Computed values

We ran r²SCAN on the (112) surface of RuTaO4 (I41md) and found that its surface energy γ is 1.60 J/m².